- h-BN, point defect $\mathrm{H_{i}}$, at the measured lattice, charge 0, spin 1/2, about C3v symmetry, nucleus: B with 3 N at 1.44 to 1.45 Å, 2.94 Å from the atom with the most spin, mean of 6 alike: r²SCAN on HSE06 geometries (remark: this charge is never the stable one) C$_{Q}$(¹¹B) 3.70 MHz, ∫(ρ↑ − ρ↓) dV over the atom's Voronoi cell 0.005 electrons
- α-cristobalite SiO$_{2}$(101) with 4.9 single Si-OH groups per nm², reaction O-H* + Si(nPr)Cl3 → O-Si(nPr)Cl2* + HCl (first ligand exchange), 1.63 nm² cell: transition-state theory on RPBE//r²SCAN+rVV10 (remark: r2SCAN+rVV10 missed its lab check on barriers; a higher saddle may lie on the way) log10 of the gas-surface reaction rate in s⁻¹ per free site at a reactant gas pressure of 1 Torr and 100 °C -20.0, log10 of the gas-surface reaction rate in s⁻¹ per free site at a reactant gas pressure of 1 Torr and 200 °C -16.0, log10 of the gas-surface reaction rate in s⁻¹ per free site at a reactant gas pressure of 1 Torr and 300 °C -13.5, log10 of the gas-surface reaction rate in s⁻¹ per free site at a reactant gas pressure of 1 Torr and 400 °C -11.6
- InGaZnO$_{4}$ with an amorphous structure, O atom (bonded to 3 Ga and 1 Zn; 2.77 Å from the defect) at an O vacancy (charge 0; the missing O was bonded to 1 In, 2 Ga and 1 Zn; nearest metals In at 1.6 Å, Zn at 2.0 Å, Ga at 2.3 Å, Ga at 2.5 Å and Ga at 2.8 Å): r²SCAN (remark: such values missed their lab check; a learned potential made the glass) ¹⁷O quadrupolar coupling constant C_Q -3.21 MHz, electric field gradient asymmetry parameter 0.66
- pair of neutral Zn and Ge atoms in vacuum, lowest electronic state found, relative to the separate atoms: scalar-relativistic Hartree-Fock (remark: not checked against measurements) V(r = 1.2 Å) 40.83 eV, V(r = 1.3 Å) 26.67 eV, V(r = 1.4 Å) 17.67 eV, V(r = 1.5 Å) 11.77 eV, V(r = 1.6 Å) 7.809 eV, V(r = 1.8 Å) 3.256 eV
- CH$_{3}$CH$_{2}$C(ads) → CH$_{3}$CHC(ads) + H(ads) on Si-terminated PtSi(011) (axes b < a < c): harmonic transition-state theory on r²SCAN+rVV10//rev-vdW-DF2 (remark: the same calculation in rev-vdW-DF2 missed its lab check on barriers; the surface itself rearranges) log10(k$_{f}$/s⁻¹) at 200 °C 5.2, log10(k$_{f}$/s⁻¹) at 300 °C 6.5, log10(k$_{f}$/s⁻¹) at 400 °C 7.5, lg(k$_{rev}$/s⁻¹) at 300 °C, site-normalised, unit coverages 2.4
- Hf(NMe2)4 adsorbed on β-Si3N4(0001) with 6.0 F and 6.0 NH per nm², coverage 0.67 per nm², intact: CCSD(T)-corrected RPA+rSE//r²SCAN+rVV10 (remark: not checked against measurements; the cluster correction is less sure than usual) E$_{ad}$ (negative values indicate attraction to the surface) -0.55 eV
- bare Cu(111), C atom (bonded to 3 H and Al; one of 2 alike) of intact adsorbed AlMe2F, coverage 1.14 per nm²: r²SCAN on r²SCAN+rVV10 geometries initial-state Bader charge of C (no core hole) -0.73 e, final-state partial charge on C from Bader analysis, including the charge of the core hole -1.37 e, gain in QTAIM electron population of the adsorbate due to the core hole (exaggerates the charge transfer) 0.39
- wurtzite Al0.83Sc0.17N with Y on 4.17% of the cation sites, stress-free, one quasi-random Al38Sc8Y2N48 cell: r²SCAN piezoelectrically stiffened longitudinal sound velocity along the c axis 9.52 km s⁻¹